Computed values

Cs₃La₂CeSe₆ in C2/m | r2SCAN+rVV10 | d$_{NN}$(Ce–Se) 3.00 Å | d$_{NN}$(La–Se) 3.03 Å | d$_{NN}$(Cs–Se) 3.61 Å
Na$_2$Sn(C$_2$O$_4$)$_2$ in C2/c | DFT-r2SCAN | energy separation between the two highest valence bands 0.00 eV
Ca3InP3 in Pnma | DFT-r2SCAN | average electron effective mass 0.36 m_e
HgPtBr$_5$ in C2/c | r2SCAN+rVV10 | per-atom electron population of the occupied Hg(5d) states 10 | Hg 5d-band center vs. E$_F$ (occupied states) -6.70 eV | per-atom electron population of the occupied Pt(5d) states 8.5 | Pt 5d-band center vs. E$_F$ (occupied states) -3.55 eV | per-atom electron population of the occupied Br(4p) states 5.3 | Br 4p-band center vs. E$_F$ (occupied states) -2.99 eV
LiBa$_2$Ge$_3$ in Fddd | r2SCAN+SOC | SOC-induced valence-band spin splitting 0.00 meV | valence-band spin-splitting coefficient α 0.00 eV Å | magnitude of the conduction-band spin splitting 0.00 meV | spin-splitting coefficient α for conduction electrons 0.00 eV Å
V6PdSi in Pm-3 | DFT-r2SCAN | optical absorption per unit volume of a small spherical particle in water between 400 and 700 nm 11 μm²/μm³ | optical absorption per unit volume of a small spherical particle in water between 700 and 1350 nm 2.5 μm²/μm³
In3Te in P63/mmc | r2SCAN+rVV10 | E$_{form}$ -0.05 eV atom⁻¹
Sr$_5$In$_2$As in I4/mcm | DFT-r2SCAN | E$_{form}$ -0.64 eV atom⁻¹
Sr2Au5Si3 in Ibam | DFT-r2SCAN | mean Sr Bader volume 18.1 Å^3 | mean Au Bader volume 24.7 Å^3 | mean Si Bader volume 15.7 Å^3
PbTaS$_2$ in P6$_3$/mmc | DFT-r2SCAN | interband part of Im ε(ω) at a photon energy of 3 eV 8.9 | interband part of Im ε(ω) at a photon energy of 5 eV 7.9
U$_3$O$_6$S$_2$ in Amm2 | r2SCAN+U | total magnetic moment per atom 0.00 μ_B/atom
C$_9$H$_7$NO$_2$ in P2$_1$ | r2SCAN+rVV10 | E$_{form}$ -0.23 eV atom⁻¹
La2Pd4GaSi3 in P-4m2 | DFT-r2SCAN | real part of the relative permittivity at 633 nm -4.2 | dielectric loss factor ε″ at 633 nm wavelength 13
CsAu(NH3) in C2/c | r2SCAN shifted to the HSE06 gap | calculated optical absorption onset relative to E$_g$ 0.40 eV | direct absorption edge (α = 10 μm⁻¹) 1.89 eV | linear absorption coefficient (direct transitions, 589 nm) 17 per μm | limiting efficiency of a 0.5-micrometre-thick solar cell based on the direct absorption spectrum 23.8 %
BaAgSb in I41md | r2SCAN+rVV10 | m$_h$ (∥ ab) 0.44 m_e | c-axis hole effective mass 1.2 m_e
RbPbSbBr$_6$ in P312 | r2SCAN+rVV10 | per-atom electron population of the occupied Rb(4p) states 6.0 | band center ε_4p − E$_{VBM}$ of occupied Rb states -9.63 eV | per-atom electron population of the occupied Pb(6s) states 2.0 | band center ε_6s − E$_{VBM}$ of occupied Pb states -6.37 eV | per-atom electron population of the occupied Pb(6p) states 1.4 | per-atom electron population of the occupied Sb(5s) states 2.0